{"compound": "α-cristobalite SiO2(101) with 4.9 single silanols per nm²", "system": "band of the O-H stretch of hydrogen-bonded OH bonded to Hf and Si (one mode per cell) at the reacting site after the step O-HfCl3* + H2 → O-HfHCl2* + HCl (earlier: HfCl4 binds at O-H and loses Cl as HCl), 1.6 nm² cell", "method": "DFT (PBEsol)", "remark": "the product may have lower forms", "avg. bond length (stretching bonds) [Å]": 1.001}